ordered Mg0.5Cd0.5F2 (No. 65), biaxially strained by +3% in the (010) plane
functional: PET-OMAD-S (machine-learned potential)
average volume per atom: 13.8 A^3/atom

SnCdPbTe3 (No. 8), ε_[100] = +3%, uniaxial
functional: GGA-PBE
average volume per atom: 33.9 A^3/atom